Calculated properties

Formula & Space group & Theory & Result \\
\hline
UO₂Br & Cmcm, orthorhombic & r2SCAN+rVV10 & maximum spin moment within an atomic sphere 0.87 μB \\
CrSeS & P6₃mc, hexagonal & r2SCAN+rVV10 & maximum spin moment within an atomic sphere 1.90 μB; energy of the lowest competing magnetic order relative to the lowest altermagnetic order -217 meV per magnetic atom \\
Ca₂CoPdO₅ (calcium cobalt palladium oxide) & Cmc2₁, orthorhombic & r2SCAN+U & maximum spin moment within an atomic sphere 2.40 μB; energy of the lowest competing magnetic order relative to the lowest altermagnetic order -31 meV per magnetic atom \\
La-Co-Sn compound LaCo₂Sn₂ & C2/m, monoclinic & r2SCAN & maximum spin moment within an atomic sphere 1.68 μB \\
Cs₄IrO₅ (cesium iridium oxide) & I4, tetragonal & r2SCAN & maximum spin moment within an atomic sphere 1.02 μB \\
C14 Be₂Cr & - & r2SCAN & maximum spin moment within an atomic sphere 2.65 μB \\
Sc₂Mn₄Si₅ (scandium manganese silicide) & Ibam, orthorhombic & r2SCAN & maximum spin moment within an atomic sphere 2.74 μB; energy of the lowest competing magnetic order relative to the lowest altermagnetic order -68 meV per magnetic atom \\
Tl₂CuCoO₄ (thallium copper cobalt oxide) & Fddd, orthorhombic & r2SCAN+U+rVV10 & maximum spin moment within an atomic sphere 1.70 μB \\
NbMnFeGe & F-43m & r2SCAN & maximum spin moment within an atomic sphere 2.51 μB \\
CeSeF & P4/nmm & r2SCAN & maximum spin moment within an atomic sphere 0.97 μB \\
BaCrPdAs₂ (barium chromium palladium arsenide) & I4̄m2, tetragonal & r2SCAN & maximum spin moment within an atomic sphere 3.02 μB \\
CdNiSnO4 & Imma & r2SCAN+U & maximum spin moment within an atomic sphere 1.70 μB; energy of the lowest competing magnetic order relative to the lowest altermagnetic order -8.1 meV per magnetic atom \\
Y₆O (yttrium oxide) & Pnma, orthorhombic & r2SCAN & maximum spin moment within an atomic sphere 0.16 μB \\
LiInUSe₃ (lithium indium uranium selenide) & P2₁/m, monoclinic & r2SCAN+rVV10 & maximum spin moment within an atomic sphere 1.98 μB \\
Rb₄U₃PuO₁₂ (rubidium uranium plutonium oxide) & C2/m, monoclinic & r2SCAN+U & maximum spin moment within an atomic sphere 3.59 μB \\
NpCs₂I₄Cl₂ & C2/m, monoclinic & r2SCAN+U & maximum spin moment within an atomic sphere 2.94 μB \\
Sc₃MnSi₃ (scandium manganese silicide) & C2/m, monoclinic & r2SCAN & maximum spin moment within an atomic sphere 3.01 μB \\
FeMgCuLaO₆ & Pc, monoclinic & r2SCAN+U & maximum spin moment within an atomic sphere 3.23 μB; energy of the lowest competing magnetic order relative to the lowest altermagnetic order -9.9 meV per magnetic atom \\
SnMnCu₂Se₃S & Cm, monoclinic & r2SCAN & maximum spin moment within an atomic sphere 4.17 μB \\
FrFe2F6 & I41/amd & r2SCAN+U & maximum spin moment within an atomic sphere 3.82 μB; mean spin-splitting energy over the uppermost 1 eV of the occupied bands 0.070 eV; avg. spin splitting (CBM to CBM + 1 eV) 0.075 eV; maximal spin polarization P of the charge current 99 %; energy of the lowest competing magnetic order relative to the lowest altermagnetic order 10 meV per magnetic atom \\
FeCrSe₄ (iron chromium selenide) & C2/m, monoclinic & r2SCAN+rVV10 & maximum spin moment within an atomic sphere 2.67 μB \\
CrFe3As4 & Pm & r2SCAN & maximum spin moment within an atomic sphere 2.58 μB \\
CoLiP₂O₇ & P2₁, monoclinic & r2SCAN+U & maximum spin moment within an atomic sphere 3.06 μB; mean spin-splitting energy over the uppermost 1 eV of the occupied bands 0.020 eV; avg. spin splitting (CBM to CBM + 1 eV) 0.002 eV; energy of the lowest competing magnetic order relative to the lowest altermagnetic order 0.1 meV per magnetic atom \\
La₃Fe₇B₂ (lanthanum iron boride) & R3̄m, rhombohedral & r2SCAN & maximum spin moment within an atomic sphere 2.72 μB \\
Li₂NpTe₃ (lithium neptunium telluride) & C2/m, monoclinic & r2SCAN+rVV10 & maximum spin moment within an atomic sphere 3.29 μB \\
V-Ir compound VIr & Cmmm, orthorhombic & r2SCAN & maximum spin moment within an atomic sphere 0.68 μB \\
FeAlF6 & R-3 & r2SCAN+U & maximum spin moment within an atomic sphere 4.13 μB \\
CmP₅ & P2₁/m, monoclinic & r2SCAN & maximum spin moment within an atomic sphere 6.81 μB \\
Mn₁₃Si₃ (manganese silicide) & P4mm, tetragonal & r2SCAN & maximum spin moment within an atomic sphere 3.63 μB \\
Ti-Nb compound Ti₄Nb₃ & I4/mmm, tetragonal & r2SCAN & maximum spin moment within an atomic sphere 1.01 μB \\
K3Ag2HgF9 & C2/m & r2SCAN & maximum spin moment within an atomic sphere 0.38 μB \\
Cs₄La₃USe₈ (cesium lanthanum uranium selenide) & R3̄m, rhombohedral & r2SCAN+rVV10 & maximum spin moment within an atomic sphere 2.73 μB \\